Computed values

N2H4 on Ru(10-15) with 5.9 preadsorbed C2H5 per nm², A = 1.35 nm² by rev-vdW-DF2 (remark: the layer has a lower arrangement that the search missed; the search may have missed a lower arrangement of the layer) => shortest interfacial N–Ru bond, adsorbate N to surface Ru 2.23 Å, longest nitrogen-hydrogen bond length in the adsorbate 1.04 Å, d(N–N) in the adsorbate 1.45 Å